Formula	Symmetry	System	Theory	Remark	Result	measured
SnS	Cmc21	-3% biaxial strain in the (001) plane	r2SCAN+rVV10	-	E$_{strain}$ 8.978 meV per atom; ⟨σ$_{∥}$⟩ (tension positive) -1.982 GPa	-
TiIrRhCd	I-4m2	on the lattice of TiIrRhIn	DFT-PBEsol	-	average DOS within approximately ±0.2 eV of the Fermi level 0.457 states/eV per atom; average electron speed at the Fermi level 5.418 10⁵ m/s	-
Na$_{2}$KCsS$_{2}$	P4mm	-	PET-OMat-S (machine-learned potential)	without LO-TO splitting	highest phonon wavenumber at q = 0 (without LO–TO splitting) 217 cm^-1	-
BeCN$_{2}$	I-42d	under an applied pressure of 3 GPa	DFT (r2SCAN)	-	cell parameter a 7.591 Å; cell length c 5.072 Å; ρ 2.229 g/cc; average nearest-neighbour interatomic distance 1.341 Å; minimum first-shell distance around C 1.220 Å; longest C–X distance (X = first-shell neighbor) 1.220 Å	-
BaGeF$_{6}$	Fm-3m	-	DFT-PBEsol	-	static dielectric constant κ 5.0	-
Pb4Se3Te	Pmmm	-	DFT-PBEsol	-	E$_{form}$ -0.48 eV atom⁻¹	-
TaHf$_{3}$As	Pm-3m	-	DFT-PBEsol	without LO-TO splitting	highest phonon wavenumber at q = 0 (without LO–TO splitting) 387 cm^-1	-
ScCuSe$_{2}$	I-42d	-	hybrid DFT (HSE06)	-	effective mass of electrons 0.93 m₀	-
NaBO$_{2}$	I-42d	-	SCAN+rVV10	-	E$_{form}$ -2.48 eV atom⁻¹	NaBO2 (R-3c): formation enthalpy -977 kJ/mol (298 K)
Bi$_{2}$Sn$_{2}$Mg	Cmc2$_{1}$	at the lattice parameters of MgSn$_{2}$Sb$_{2}$	DFT (r2SCAN)	without LO-TO splitting	highest phonon wavenumber at q = 0 (without LO–TO splitting) 189 cm^-1	-
Ga$_{4}$Au$_{4}$ZrHfBa$_{2}$	Imm2	-	DFT (r2SCAN)	-	average DOS within approximately ±0.4 eV of the Fermi level 0.386 states/eV per atom; Γ-point frequency of the computational cell's topmost phonon branch 214.4 cm^-1; energy relative to the composition-weighted average of BaHfAu$_{2}$Ga$_{2}$ and BaZrAu$_{2}$Ga$_{2}$ in their P-6m2 forms 0.015 meV per atom	-
Ag3SbTe4	I-42m	-	DFT-PBEsol	-	K$_{0}$ 47 GPa	-